DFT results

| formula | symmetry | functional | remark | effective mass of electrons [m0] |
|---|---|---|---|---|
| SrGeBr6 | Fm-3m | HSE06 | - | 0.35 |
| Zn4SnGeO8 | C2/m | r2SCAN | - | 0.25 |
| trigonal lithium hexafluoroplumbate | P-31m | PBEsol | - | 0.84 |
| rhombohedral BeCd6S7 | R3m | r2SCAN | - | 0.18 |
| monoclinic CaK2IBr3 | Cm | PBEsol | - | 0.34 |
| monoclinic ZrLi2Ag2O4 | C2/m | r2SCAN | - | 0.46 |
| hexagonal InKSi | P-6m2 | r2SCAN | doubtful: the gap is so narrow that the bands may be inverted | 0.47 |
| rhombohedral ZnY2GeO6 | R3 | MN15-L | - | 0.50 |